amorphous-phase InGaZnO4, In atom (bonded to 6 O; 2.70 Å from the defect) at interstitial H (charge -1; as a hydroxyl; nearest metals Zn at 2.6 Å, Zn at 2.7 Å, In at 2.7 Å, In at 2.9 Å and Zn at 3.4 Å) by r2SCAN (remark: such values missed their lab check, which had only other elements; a learned potential made the glass; it may ionize in a larger cell; metals trap two of the electrons, and in HSE06 such forms are almost never as stable as charge +1) => quadrupole coupling C_Q of ¹¹⁵In -264 MHz, field-gradient asymmetry η 0.54